Computed values

## In-Sn-Bi compound InSnBi (space group P3m1, No. 156), neutral Bi vacancy (VBi), vs. pure elements, 27 atoms/cell
OFR2 results
remark: doubtful: it includes the strain energy of another functional's geometry
energy of formation: -0.19 eV